First-principles data

Task: estimate the PW6B95-D3(BJ)//ωB97X-D3(BJ) result for the gas-phase oxidative addition MoCl4 + H2S → MoH(SH)Cl4 (remark: the same calculation in ωB97M-V missed its lab check on activation energies).
Answer: enthalpy of activation at 298 K (singlet pathway, from separated reactants) 106.2 kJ mol⁻¹

Task: estimate the r2SCAN+rVV10 result for Fe on Mg's site in MgZnSe2 (P-4m2) (an ordered alloy).
Answer: Bader charge on Fe for defect charge state q = +1 1.14 e, Bader charge on Fe for defect charge state q = 0 0.98 e and Bader charge on Fe for defect charge state q = -1 0.63 e

Q: What does r2SCAN+rVV10 give for a zero-bias junction of w-Al₀.₆₇Sc₀.₃₃N(0001) with Ti-terminated TiN(111) on both sides (8 cation planes thick, ordered alloy with zigzag chains of the rarer cation, rock-salt TiN strained to fit the film, abrupt single-domain model, polarized from bottom to top, with one added N atom in the layer of cation plane 3 from the bottom, one per 55 Å², neutral cell, planes counted from the interface that the polarization points away from) (remark: not checked against measurements; the electrode is strained by up to 5.6%)?
A: The Fermi-level-referenced band shift from the defect at cation plane 7 is 0.15 eV and the Fermi-level-referenced band shift from the defect at cation plane 8 is 0.07 eV.

Task: estimate the r2SCAN-D4/SMD//B3LYP-D4 with no outer waters result for the aqueous equilibrium [Ce(C2H3O2)2(H2O)6]⁺ + C2H3O2⁻ ⇌ [Ce(C2H3O2)3(H2O)4] + 2 H2O (ligand, in any protonation state: acetate) (remark: the same calculation in ωB97M-V/SMD missed its lab check; the method's mean absolute error on like measurements is 10.1 log units; Ce's f orbital was held fixed, which can move it by several kJ/mol).
Answer: lg K for complex formation at 25 °C 5.6

Q: What does PBEsol give for diffusion of Ga along the fcc Cu Σ5 (210)[001] symmetric tilt GB (remark: the same calculation in r2SCAN missed its lab check; may depend on the cell's width)?
A: The Em(Ga_i) along [12̄0], interstitial or interstitialcy is 0.98 eV.

Q: What does DD-PBE0 on HSE06 geometries give for Y on Ge's site next to Y on Ge's site in alpha-quartz GeO2 (P3121) (charge -1, spin 1/2, about C1 symmetry, nucleus: Y with 7 O at 2.09 to 3.01 Å, part of the defect, 4.74 Å from the atom with the most spin) (remark: this charge is never the stable one; the isotropic part lacks core polarization)?
A: The ⁸⁹Y isotropic hyperfine coupling constant is -1.47 MHz and the axial component b of the ⁸⁹Y hyperfine tensor (where A∥ = a + 2b) is -0.36 MHz.

Q: What does ωB97X-D3(BJ) give for the gas-phase ligand-exchange reaction NbH₂Cl₃ + BH₃ → NbH₃Cl₂ + BH₂Cl?
A: The interatomic distance R(Nb-H) of the newly created bond in the first product is 1.70 angstrom, the Mayer's bond order for the new niobium-hydrogen bond in the first-listed product is 0.94 and the q_Hirshfeld(Nb) in product 1 is 0.62 e.

Task: estimate the r2SCAN+rVV10 on rescaled PBEsol geometries result for cleavage through a sheet of Ca on Co sites in the (0001) plane of Co (P63/mmc) (4.78 Ca per nm² or 1 per 4 primitive cells of the plane, neutral cell, cut between atomic planes 1.98 Å apart) (remark: not checked against measurements).
Answer: rigid ΔW_sep per Ca atom (doped minus pure crystal) -0.94 eV, maximum traction under rigid separation (estimated at the PBEsol peak-traction opening) 28.7 GPa and peak traction change Δσ_max/σ_max,0 relative to the pure crystal (estimated at the PBEsol peak opening) -22.2 %

Q: What does LAK with a full core hole on r2SCAN geometries give for an O atom (neighbours Zn at 1.94 Å (which has 4 O), Zn at 1.98 Å (4 O), Zn at 2.01 Å (4 O), Zn at 2.17 Å (5 O); 2.06 Å from the defect) at an O vacancy (charge +2; the missing O was bonded to 4 Zn; nearest metals Zn at 1.9 Å, Zn at 2.0 Å, Zn at 2.2 Å, Zn at 2.5 Å and Zn at 3.4 Å) in amorphous In-Ga-Zn oxide (In:Ga:Zn = 1:1:4) (1 eV broadening, energy scale calibrated to ZnO's measured peak) (remark: not checked against measurements; a learned potential made the glass; includes a lasting rearrangement of the glass)?
A: The X-ray absorption cross-section σ at O K-edge peak 1 of 2 is 1.04 Mb and the σ_peak (O K-edge, 2nd of 2 peaks) is 0.58 Mb.

Q: What does ωB97M-V without VV10//ωB97X-D3(BJ) give for gaseous Nb(O)Et3 (name: triethyloxoniobium) (remark: not checked against measurements)?
A: The α_iso (static, electronic) is 18.4 Å³.

Task: estimate the PBEsol result for a 4-atom Nb cluster on bare WC(0001), ending in W (lowest form found, unreacted with the surface) (remark: the same calculation in r2SCAN+rVV10 missed its lab check; the program warned about an electronic state).
Answer: energy released per atom on forming the adsorbed cluster from free gas-phase atoms (positive if exothermic) 7.05 eV

Q: What does DD-PBE0 on HSE06 geometries give for substitutional vanadium in C (Fd3̄m) (defect charge 0, total spin 1/2, point symmetry close to D2d)?
A: The integrated spin density summed over all C sites is 0.11 electrons and the integrated spin density summed over all V sites is 0.89 electrons.

Task: estimate the RPBE + harmonic transition-state theory on rescaled r2SCAN geometries and vibrations result for Cᵢ diffusion in MoN (Pnma) (ground state C_N with the N atom pushed out, slow axis [100]) (remark: not checked against measurements; a lower path may have been missed; most of the impurity would be trapped at vacancies, so a measured diffusivity would be lower; reaching this path from the most stable site may cost more).
Answer: log₁₀ D (D in m²/s) at 100 °C -56.5, log₁₀ D (D in m²/s) at 400 °C -34.1, log₁₀ D (D in m²/s) at 800 °C -23.7, effective activation energy of diffusivity, −kB d(ln D)/d(1/T), at 400 °C 3.72 eV and common logarithm of the diffusion frequency factor D₀ in m²/s at 400 °C -6.2

Task: estimate the PBE0-D3(BJ)//ωB97X-D3(BJ) result for the protolytic elimination of CH₄ from In(CH₃)₃ + HBr to form In(CH₃)₂Br in the gas phase (remark: the same calculation in ωB97M-V missed its lab check on activation energies).
Answer: enthalpy of activation at 298 K (singlet pathway, from separated reactants) -7.3 kJ mol⁻¹

Task: estimate the RPBE result for palladium at the coincidence-lattice interface of molybdenum (110) with the oxygen-terminated (0001) face of α-quartz SiO₂ (area per solute 1.19 nm², supercell with 17:6 surface cells, rotation angle 4.7°, in-plane strains in SiO₂ of -0.9% and -4.3%) (remark: not checked against measurements; an idealized interface, with no sites tried inside the SiO2; the partner has distorted).
Answer: segregation energy at the most stable site, relative to a substitutional site in bulk Mo (negative = favorable segregation) -1.42 eV

Task: estimate the r²SCAN result for Ga on the As sublattice at the Ga-terminated core of the 60° perfect dislocation in GaAs (F4̄3m) (Burgers vector 1/2⟨110⟩, line along ⟨110⟩, glide plane (111), core structure: glide set, with a 5/7 ring and a single period, one defect per 16.0 Å of line).
Answer: shortest bond length of Ga at the dislocation core in the -2 charge state 2.40 angstrom, Löwdin charge on Ga at the dislocation core in charge state -2 -0.28 e, distance from the dislocation core center to the most stable site, q = -2 3.3 angstrom and excess Voronoi volume, in the undecorated dislocation core, of the lowest-energy site for defect charge -2 15.2 %

Task: estimate the PBEsol result for the band of the Al-O stretch of O bonded to Al, In and Zn (mixed with the Zn-O stretch of O bonded to Al, In and Zn; the higher in wavenumber of 2 such; one mode per cell) at the reacting site after the step O-H* + O-AlCl2* → (O)2AlCl* + HCl (earlier: AlCl3 monomer binds at O-H and loses Cl as HCl) on a-InGaZnO₄ with 6.9 surface OH sites per nm² (in-plane cell area of 1.2 nm²) (remark: such values missed their lab check in r2SCAN+rVV10; one small patch, and a learned potential made the glass; other bonds also changed, which the equation doesn't show; the product may have lower forms).
Answer: harmonic frequency ω 642 cm-1

Task: estimate the HSE06 result for the point defect Ir_Al in corundum (Al₂O₃) (charge -3, spin 1/2, about C1 symmetry, nucleus: Al with 6 O at 1.89 to 2.08 Å, 2.56 Å from the atom with the most spin) (remark: this charge is never the stable one).
Answer: ²⁷Al nuclear quadrupole coupling constant (NQCC) 3.78 MHz, asymmetry of the EFG tensor 0.48, Voronoi spin population of the atom 0.036 electrons, l = 0 projected spin population in the atom's PAW sphere 0.003 electrons, p-orbital spin population in the atom's PAW sphere 0.006 electrons and d-orbital spin population in the atom's PAW sphere 0.005 electrons

Q: What does HSE06 give for the point defect Znᵢ in hexagonal La₂O₃ (remark: r2SCAN misplaces the host's 4f levels; a lower state may be missing; the host's gap may be too narrow; this method missed its lab check)?
A: The trap level Et − Ev (0/-) is 4.45 eV, the trap depth Ec − Et (0/-) is 0.78 eV, the trap level Et − Ev (-/3-) is 4.71 eV and the trap depth Ec − Et (-/3-) is 0.53 eV.

Q: What does PBEsol on HSE06 geometries give for the point defect Ru_Zr in monoclinic ZrO₂ (P2₁/c) (charge +1, spin 3/2, about C1 symmetry, nucleus: Ru with 6 O at 1.87 to 2.06 Å, part of the defect and with the most spin) (remark: not checked against measurements)?
A: The ¹⁰¹Ru quadrupole coupling constant CQ is 51.0 MHz.

Task: estimate the r2SCAN+rVV10 result for Pd 4-atom cluster supported on TiN(111) with a complete O layer occupying the next layer of N sites (putative global minimum, unreacted with the surface) (remark: this method missed its lab check; an idealized termination).
Answer: island binding energy per atom with respect to well-separated adatoms (> 0 if bound) 0.73 eV, ΔE for detaching one adatom to infinite separation on the surface 1.89 eV, energy released per atom on forming the adsorbed cluster from free gas-phase atoms (positive if exothermic) 2.55 eV and binding energy relative to separate adsorbed clusters of 2 and 2 atoms (positive if bound) 2.37 eV

Q: What does transition-state theory on HSE06-D3(BJ)//r2SCAN+rVV10 with a ωB97M-V cluster correction give for the reaction CH3(g) + H* → CH4(g) (abstraction by a radical) at a surface Si atom on H-covered Si(111) (1.15 nm² cell) (remark: r2SCAN+rVV10 missed its lab check on barriers)?
A: The log10 of the gas-surface reaction rate in s⁻¹ per free site at a reactant gas pressure of 1 Torr and 400 °C is 3.4, the log10 of the gas-surface reaction rate in s⁻¹ per free site at a reactant gas pressure of 1 Torr and 600 °C is 3.6, the log10 of the gas-surface reaction rate in s⁻¹ per free site at a reactant gas pressure of 1 Torr and 800 °C is 3.8 and the log10 of the gas-surface reaction rate in s⁻¹ per free site at a reactant gas pressure of 1 Torr and 1000 °C is 4.0.

Task: estimate the PBEsol on HSE06 geometries result for Ca on Ga's site next to N on O's site in beta-Ga2O3 (C2/m) (charge +3, spin 1/2, on the O site with 3 Ga at a mean 1.91 Å and the Ga site with 6 O at a mean 2.00 Å, about C1 symmetry, nucleus: Ca with 5 O at 2.13 to 2.33 Å, part of the defect, 3.39 Å from the atom with the most spin).
Answer: quadrupole coupling constant e²qQ/h of ⁴³Ca -8.15 MHz and Voronoi spin population of the atom 0.004 electrons

Q: What does HSE06 give for the V_O–Mg_Hf complex in monoclinic HfO₂ (P2₁/c) (3-coordinate O site, mean O–Hf bond length 2.08 Å, spin-only moments 0 μB (charge 0) and 1 μB (charge -1), charge 0 in a higher-lying local minimum)?
A: The ΔQ (0/-1) is 3.29 amu^½ Å and the max. atomic displacement, 0/-1 is 0.16 angstrom.

Q: What does DD-r2SCAN give for the point defect As_O in cubic In₂O₃ (total magnetic moment 0 μB for q = +3 and 1 μB for q = +2, metastable configuration at q = +3) (remark: it has rearranged away from the named sites; one charge is never the lowest (negative U))?
A: The ΔQ (+3/+2) is 6.97 amu^½ Å and the max. atomic displacement, +3/+2 is 1.06 angstrom.

Task: estimate the PBE0-D3(BJ)/SMD//B3LYP-D4 with no outer waters and a literature proton hydration energy result for the aqueous-phase deprotonation reaction [Mn(C₆H₅N₃)(H₂O)₅]²⁺ → [Mn(C₆H₄N₃)(H₂O)₅]⁺ + H⁺ (ligand, in any protonation state: benzotriazole) (remark: the same calculation in ωB97M-V/SMD missed its lab check; the method's mean absolute error on like measurements is 4.1 log units; a structure keeps a stray imaginary mode).
Answer: ionisation constant pKa at 25 °C 6.7

Task: estimate the r2SCAN on r2SCAN+rVV10 geometries result for 2H-phase WSe₂ (P63/mmc) with 2.08% C-for-Se substitution (dopant concentration 6.7×10²⁰ cm⁻³) (bulk layered compound, periodic impurities in the neutral charge state, lattice vectors from r2SCAN+rVV10 before doping, SOC off) (remark: not checked against measurements).
Answer: dopant-induced CB edge shift (host-core reference) 0.079 eV, CBM spectral weight 88 % and C character at the bottom of the conduction band 0.3 %

Q: What does transition-state theory on HSE06-D3(BJ)//r2SCAN+rVV10 give for the reaction O-AlMe(OiPr)* + N2H4 → O-Al(OiPr)(NHNH2)* + CH4 (co-reactant's ligand exchange; following O-H* + AlMe2(OiPr) → O-AlMe(OiPr)* + CH4; the grafted Al is bonded to one O and one OH of the surface) on (101) surface of α-cristobalite SiO₂ with 4.9 Q³ silanols per nm² (in-plane supercell area of 1.63 nm²) (remark: r2SCAN+rVV10 missed its lab check on barriers)?
A: The decadic logarithm of the unimolecular rate constant (s⁻¹) for reaction of the adsorbed complex at 400 °C is 2.2.

Q: What does r²SCAN give for an In atom (bonded to 5 O; 3.91 Å from the defect) at an O vacancy holding one H (charge -1; as H on metal; the missing O was bonded to 3 In; nearest metals In at 1.7 Å, In at 1.9 Å, In at 2.3 Å, Zn at 3.0 Å and In at 3.8 Å) in amorphous In-Zn oxide (In:Zn = 5:1) (remark: not checked against measurements; a learned potential made the glass; it may ionize in a larger cell; metals trap two of the electrons, and in HSE06 such forms are almost never as stable as charge +1; without the cell's charged background, about 0.2 eV higher per unit of positive charge; with the core hole its sign may differ)?
A: The initial-state chemical shift of the In 1s binding energy from its mean in the defect-free film is -0.06 eV and the change in the atom's initial-state In 1s binding energy on introducing the defect is 0.04 eV.

Q: What does HSE06 give for the Nb_Sn–Ga_Sn complex in cassiterite (SnO₂) (charge +1, spin 1/2, about Cs symmetry, nucleus: Ga with 5 O at 1.91 to 2.17 Å, part of the defect, 2.17 Å from the atom with the most spin)?
A: The ⁶⁹Ga quadrupole coupling constant is 27.6 MHz, the asymmetry of the EFG tensor is 0.44, the Voronoi spin population of the atom is -0.007 electrons, the l = 0 projected spin population in the atom's PAW sphere is -0.002 electrons, the p-orbital spin population in the atom's PAW sphere is -0.004 electrons and the d-orbital spin population in the atom's PAW sphere is -0.002 electrons.

Q: What does harmonic transition-state theory on RPBE//rev-vdW-DF2 give for Mo(PF₃)₆* → Mo(PF₃)₅* + PF₃* on tetragonal MoSi₂(112) (Si-terminated) with 2.4 H/nm² preadsorbed (in-plane cell area 1.65 nm²) (remark: may be too fast, as any rise to the separated fragments isn't counted; the reactant is unbound in this method, so this means little)?
A: The log10 kf(200 °C) in s⁻¹ is -2.3, the log10 kf(300 °C) in s⁻¹ is 0.5 and the log10 kf(400 °C) in s⁻¹ is 2.4.

Q: What does r2SCAN+rVV10//rev-vdW-DF2 give for the reaction Co(acac)3* → Co(CH3C(O)CHC(CH2)O)(acac)2* + H* on Si-terminated CoSi2(111) precovered with 5.4 Cl per nm² (1.49 nm² cell, acac: acetylacetonate) (remark: the same calculation in rev-vdW-DF2 missed its lab check on clean surfaces' barriers; any barrier to entering the layer is left out)?
A: The energy of the activated complex relative to the reactant in the gas phase is -0.17 eV.